At the optB88-vdW//rev-vdW-DF2 level, the reaction Al(N(CH3)2)(CH3)* → Al(CH3)* + N(CH3)2* on Al/Sc-terminated Al3Sc(111) (remark: the same calculation in rev-vdW-DF2 missed its lab check; the saddle has no imaginary mode on a rigid slab) shows an activation energy (Ea) relative to the adsorbed reactant state of 0.73 eV.